{"formula": "aqueous conversion of [Hf(C3H2O4)2(H2O)3] (capped trigonal prismatic, singlet, ligand bound by 4 carboxyl O) to [Hf(C3H2O4)(C3H3O4)(OH)(H2O)3] (pentagonal bipyramidal, singlet, ligand bound by 3 carboxyl O, protonated at carboxyl O)", "case": "balanced by liquid water; ligand, in any protonation state: malonate", "xc": "ωB97M-V/SMD//B3LYP-D4 with 12 explicit outer waters and a learned potential's vibrations", "remark": "not checked against measurements; unsure by about 10 kJ/mol", "standard free energy change ΔG° at 25 °C [kJ/mol]": 32.0}
{"formula": "aqueous conversion of [CaF(H2O)7]⁺ (dodecahedral, singlet) to [CaF(H2O)6]⁺ (pentagonal bipyramidal, singlet)", "case": "reaction balanced with liquid water", "xc": "ωB97M-V/SMD//B3LYP-D4 with no outer waters", "remark": "not checked against measurements", "standard free energy change ΔG° at 25 °C [kJ/mol]": -2.3}
{"formula": "the aqueous conversion of [WO2Cl(OH)2(H2O)]⁻ (distorted octahedral, singlet) to [WO2Cl(OH)2]⁻ (square pyramidal, singlet)", "case": "balanced by liquid water", "xc": "PBE0-D3(BJ)/SMD//B3LYP-D4 with no outer waters", "remark": "not checked against measurements", "standard free energy change ΔG° at 25 °C [kJ/mol]": -3.2}
{"formula": "aqueous conversion of [VO2(C2H4NO2)(H2O)] (distorted trigonal bipyramidal, singlet, ligand bound by 1 amine N and 1 carboxyl O) to [VO2(C2H5NO2)(OH)] (tetrahedral, singlet, ligand bound by 1 carboxyl O, protonated at amine N)", "case": "balanced by liquid water; ligand, in any protonation state: glycinate", "xc": "LC-ωPBE-D3(BJ)/SMD//B3LYP-D4 with no outer waters", "remark": "not checked against measurements", "standard free energy change ΔG° at 25 °C [kJ/mol]": -0.9}
{"formula": "reaction [HfCl(OH)₄(H₂O)]⁻ (octahedral, singlet) → [HfCl(OH)₄]⁻ (trigonal bipyramidal, singlet) in water", "case": "reaction balanced with liquid water", "xc": "PBE0-D3(BJ)/SMD//B3LYP-D4 with no outer waters", "remark": "not checked against measurements", "standard free energy change ΔG° at 25 °C [kJ/mol]": 2.7}
{"formula": "aqueous conversion of [Fe(C5HF6O2)(H2O)4]²⁺ (octahedral, sextet, ligand bound by 2 carbonyl O) to [Fe(C5HF6O2)(H2O)5]²⁺ (octahedral, sextet, ligand bound by 1 carbonyl O)", "case": "balanced by liquid water; ligand, in any protonation state: hexafluoroacetylacetonate", "xc": "ωB97M-V/SMD//B3LYP-D4 with no outer waters", "remark": "not checked against measurements", "standard free energy change ΔG° at 25 °C [kJ/mol]": 26.9}
{"formula": "aqueous conversion of [ReO3(HO2)(H2O2)(H2O)] (distorted octahedral, singlet, ligand bound by 1 O and 1 OH, protonated at O ×2 and coordinated O) to [ReO2(HO2)(O2)] (trigonal bipyramidal, singlet, ligand bound by 3 O, protonated at O)", "case": "balanced by liquid water; ligand, in any protonation state: peroxide", "xc": "ωB97M-V/SMD//B3LYP-D4 with no outer waters", "remark": "not checked against measurements", "standard free energy change ΔG° at 25 °C [kJ/mol]": -20.3}
{"formula": "aqueous conversion of [Fe(C4H4O6)(H2O)3] (octahedral, quintet, ligand bound by 1 alcohol OH and 2 carboxyl O, protonated at alcohol O and coordinated alcohol O) to [Fe(C4H4O6)(H2O)5] (octahedral, quintet, ligand bound by 1 carboxyl O, protonated at alcohol O ×2)", "case": "balanced by liquid water; ligand, in any protonation state: L-tartrate", "xc": "LC-ωPBE-D3(BJ)/SMD//B3LYP-D4 with no outer waters", "remark": "not checked against measurements", "standard free energy change ΔG° at 25 °C [kJ/mol]": 15.7}
{"formula": "aqueous conversion of [Zn(C6H5O2)(H2O)4]⁺ (octahedral, singlet, ligand bound by 1 phenolic O and 1 phenolic OH, protonated at coordinated phenolic O) to [Zn(C6H5O2)(H2O)3]⁺ (trigonal bipyramidal, singlet, ligand bound by 1 phenolic O and 1 phenolic OH, protonated at coordinated phenolic O)", "case": "balanced by liquid water; ligand, in any protonation state: catecholate", "xc": "PBE0-D3(BJ)/SMD//B3LYP-D4 with no outer waters", "remark": "not checked against measurements", "standard free energy change ΔG° at 25 °C [kJ/mol]": 2.8}
{"formula": "aqueous conversion of [Sn(HPO4)(H2O)3] (distorted seesaw, singlet, ligand bound by 1 phosphoryl O, protonated at phosphoryl O) to [Sn(H2PO4)(OH)(H2O)2] (seesaw, singlet, ligand bound by 1 phosphoryl O, protonated at phosphoryl O ×2)", "case": "balanced by liquid water; ligand, in any protonation state: phosphate", "xc": "LC-ωPBE-D3(BJ)/SMD//B3LYP-D4 with no outer waters", "remark": "not checked against measurements", "standard free energy change ΔG° at 25 °C [kJ/mol]": -3.0}
{"formula": "the aqueous conversion of [NbO(O2)(OH)(H2O)3] (distorted pentagonal bipyramidal, singlet, ligand bound by 2 O) to [Nb(O2)(OH)3(H2O)2] (pentagonal bipyramidal, singlet, ligand bound by 2 O)", "case": "balanced by liquid water; ligand, in any protonation state: peroxide", "xc": "PBE0-D3(BJ)/SMD//B3LYP-D4 with no outer waters", "remark": "not checked against measurements", "standard free energy change ΔG° at 25 °C [kJ/mol]": -13.0}
{"formula": "the aqueous conversion of [SbF3(OH)]⁻ (seesaw, singlet) to [SbF3(OH)(H2O)]⁻ (square pyramidal, singlet)", "case": "balanced by liquid water", "xc": "ωB97M-V/SMD//B3LYP-D4 with 12 explicit outer waters and a learned potential's vibrations", "remark": "not checked against measurements; unsure by about 10 kJ/mol", "standard free energy change ΔG° at 25 °C [kJ/mol]": 6.0}